Calculated properties

Calculations on Hf$_2$TaNb$_2$N$_5$ in Imm2 with DFT-r2SCAN yield a density of electronic states g(E) within roughly 0.4 eV on either side of the Fermi level of 0.351 states/eV per atom. Calculations on a barium-for-calcium substitution ($\mathrm{Ba_{Ca}}$) in CaPtSi$_3$ in I4mm (on 1 of 5 sublattice sites) with rev-vdW-DF2 yield a density of electronic states g(E) within roughly 0.4 eV on either side of the Fermi level of 0.299 states/eV per atom.